Calculated properties

| crystal | case | method | remark | result |
|---|---|---|---|---|
| amorphous InGaZnO4 | O atom (bonded to 1 In and 2 Ga; 2.88 Å from the defect) at an O vacancy (charge +2; the missing O was bonded to 3 In and 1 Ga; nearest metals Ga at 2.2 Å, In at 2.2 Å, In at 2.3 Å, In at 2.6 Å and Ga at 3.4 Å) | HSE06 on r²SCAN geometries | such values missed their lab check; a learned potential made the glass | quadrupole coupling C_Q of ¹⁷O 6.51 MHz |
| amorphous Ga2O3 | O atom (bonded to 3 Ga at 1.81 to 1.90 Å) (the lower in coupling of 2 such), defect-free, quenched sample 1 | HSE06 on r²SCAN geometries | such values missed their lab check; a learned potential made the glass | quadrupole coupling C_Q of ¹⁷O 5.51 MHz |
| amorphous InGaZnO_x (In/Ga/Zn molar ratio 1/2/1) | O atom (bonded to 1 In and 2 Ga; 3.56 Å from the defect) at an O vacancy (charge 0; the missing O was bonded to 1 In and 2 Ga; nearest metals In at 1.6 Å, Ga at 1.7 Å, Ga at 2.9 Å, In at 3.1 Å and Zn at 3.4 Å) | HSE06 on r²SCAN geometries | such values missed their lab check; a learned potential made the glass; includes a lasting rearrangement of the glass | quadrupole coupling C_Q of ¹⁷O 5.18 MHz |
| amorphous In-Ga-Zn oxide (In:Ga:Zn = 4:2:3) | O atom (bonded to 4 In at 2.17 to 2.24 Å), defect-free, quenched sample 2 | HSE06 on r²SCAN geometries | such values missed their lab check; a learned potential made the glass | quadrupole coupling C_Q of ¹⁷O -2.22 MHz |
| amorphous InGaZnO_x (In/Ga/Zn molar ratio 2/1/1) | O atom (bonded to 1 In, 1 Ga and 1 Zn; 2.59 Å from the defect) at interstitial H (charge -1; as H on metal; nearest metals In at 1.7 Å, In at 2.1 Å, Zn at 2.5 Å, In at 3.2 Å and In at 3.4 Å) | LAK on r²SCAN geometries | such values missed their lab check; a learned potential made the glass; usually not the lowest form at this charge; includes a lasting rearrangement of the glass | quadrupole coupling C_Q of ¹⁷O 3.15 MHz |
| amorphous In-Ga-Zn oxide (In:Ga:Zn = 2:1:2) | O atom (bonded to 2 In, 1 Ga and 1 Zn; 3.37 Å from the defect) at an O vacancy (charge 0; the missing O was bonded to 3 In and 1 Ga; nearest metals Ga at 1.8 Å, In at 2.0 Å, In at 2.4 Å, In at 2.5 Å and Ga at 3.5 Å) | LAK on r²SCAN geometries | such values missed their lab check; a learned potential made the glass | quadrupole coupling C_Q of ¹⁷O 2.08 MHz |
| amorphous In-Zn oxide (In:Zn = 5:1) | O atom (bonded to 3 In and 1 Zn; 3.49 Å from the defect) at an O vacancy (charge +2; the missing O was bonded to 4 In and 1 Zn; nearest metals Zn at 2.2 Å, In at 2.5 Å, In at 2.6 Å, In at 2.7 Å and In at 2.8 Å) | r2SCAN meta-GGA | such values missed their lab check; a learned potential made the glass | quadrupole coupling C_Q of ¹⁷O -3.17 MHz; field-gradient asymmetry η 0.67 |
| amorphous In-Zn-O with In:Zn = 1:2 | O atom (bonded to 2 In and 1 Zn; 2.49 Å from the defect) at an O vacancy (charge +2; the missing O was bonded to 2 In and 2 Zn; nearest metals In at 2.2 Å, Zn at 2.3 Å, Zn at 2.4 Å, In at 2.6 Å and Zn at 3.4 Å) | r2SCAN meta-GGA | such values missed their lab check; a learned potential made the glass; includes a lasting rearrangement of the glass | quadrupole coupling C_Q of ¹⁷O 5.97 MHz; field-gradient asymmetry η 0.46 |
| amorphous In-Ga-Zn oxide (In:Ga:Zn = 1:3:2) | O atom (bonded to 2 In and 2 Ga; 2.89 Å from the defect) at an O vacancy holding one H (charge -1; as H on metal; the missing O was bonded to 1 In, 1 Ga and 2 Zn; nearest metals Zn at 1.4 Å, Ga at 1.6 Å, Zn at 2.3 Å, In at 2.4 Å and Ga at 3.4 Å) | HSE06 on r²SCAN geometries | such values missed their lab check; a learned potential made the glass; it may ionize in a larger cell; metals trap two of the electrons, and in HSE06 such forms are almost never as stable as charge +1 | quadrupole coupling C_Q of ¹⁷O 1.65 MHz |
| amorphous In-Ga oxide (In:Ga = 1:5) | O atom (bonded to 3 Ga at 1.90 to 1.97 Å), defect-free, quenched sample 1 | LAK on r²SCAN geometries | such values missed their lab check; a learned potential made the glass | quadrupole coupling C_Q of ¹⁷O 5.73 MHz |
| amorphous InGaZnO_x (In/Ga/Zn molar ratio 10/1/1) | O atom (bonded to 4 In; 2.99 Å from the defect) at an O vacancy holding two H (charge 0; as two H on metals; the missing O was bonded to 3 In and 1 Zn; nearest metals In at 2.1 Å, In at 2.2 Å, Zn at 2.3 Å, In at 3.1 Å and In at 3.2 Å) | LAK on r²SCAN geometries | such values missed their lab check; a learned potential made the glass | quadrupole coupling C_Q of ¹⁷O -2.58 MHz |
| amorphous Ga-Zn-O with Ga:Zn = 1:5 | O atom (bonded to 1 Ga and 3 Zn; 3.67 Å from the defect) at an O vacancy (charge +2; the missing O was bonded to 4 Zn; nearest metals Zn at 2.4 Å, Zn at 2.5 Å, Zn at 2.5 Å, Zn at 2.7 Å and Zn at 3.6 Å) | r2SCAN meta-GGA | such values missed their lab check; a learned potential made the glass | quadrupole coupling C_Q of ¹⁷O -2.57 MHz; field-gradient asymmetry η 0.13 |
| amorphous In-Ga-Zn oxide (In:Ga:Zn = 3:2:1) | O atom (bonded to 2 In and 1 Ga; 3.40 Å from the defect) at an O vacancy (charge +2; the missing O was bonded to 2 In and 1 Ga; nearest metals In at 2.0 Å, In at 2.4 Å, Ga at 2.6 Å, Ga at 3.0 Å and Ga at 3.4 Å) | r2SCAN meta-GGA | such values missed their lab check; a learned potential made the glass | quadrupole coupling C_Q of ¹⁷O 5.69 MHz; field-gradient asymmetry η 0.74 |